First-principles data

CsEuZnO$_3$ (space group Cmcm) | PBEsol with Hubbard-I f levels | DFT+Hubbard-I bandgap, when zero or bounded by a 4f state: 2.9 eV
YbAs2O4Cl (space group P21/c) | PBEsol with Hubbard-I f levels | DFT+Hubbard-I bandgap, when zero or bounded by a 4f state: 3.1 eV
EuBe$_3$Al$_2$O$_7$ (space group R3m) | PBEsol with Hubbard-I f levels | DFT+Hubbard-I bandgap, when zero or bounded by a 4f state: 3.2 eV
EuYTiO$_5$ (space group P2$_1$/m) | PBEsol with Hubbard-I f levels | DFT+Hubbard-I bandgap, when zero or bounded by a 4f state: 3.4 eV